r²SCAN gives Sc4MgIr2 (#166) an elastic constant C11 of 127 GPa, an elastic constant C12 of 90.6 GPa, an elastic constant C13 of 98.7 GPa, an elastic constant C33 of 137 GPa, an elastic constant C44 of 34.4 GPa and an elastic constant C14 of 11.3 GPa.

r²SCAN predicts that Cd2GeSiP4 (I-4) has a modulus of hydrostatic compression of 78.3 GPa.